{"formula": "bare NiSi (010) substrate (Pnma axes, b < a, c)", "case": "surface Ni atom (bonded to 4 Si, and to Cl of the adsorbate; 0.2 Å above the adsorbate-free surface's top heavy atom) beside intact adsorbed AlCl3, surface coverage 0.89 nm⁻²", "xc": "RPBE ΔSCF on r²SCAN+rVV10 geometries", "remark": "its lab check passed, but had no case like this; the thin slab distorts; the surface is metastable, as it has a lower form; its calibration, in a metal, may not carry over", "Ni 2p3/2 core-electron binding energy (CEBE) from EF on a scale anchored to one measured line [eV]": 852.85}
{"formula": "clean (110) surface of NiAl", "case": "surface Ni atom (bonded to 6 Al and 3 Ni, and to C of the adsorbate; level with the adsorbate-free surface's top heavy atom; one of 2 alike) beside intact adsorbed CF, surface coverage 1.08 nm⁻²", "xc": "RPBE ΔSCF on r²SCAN+rVV10 geometries", "remark": "its lab check passed, but had no case like this; at best metastable, as a reacted form is lower", "Ni 2p3/2 core-electron binding energy (CEBE) from EF on a scale anchored to one measured line [eV]": 852.84, "Ni 2p3/2 binding energy shift relative to the substrate peak [eV]": -0.03}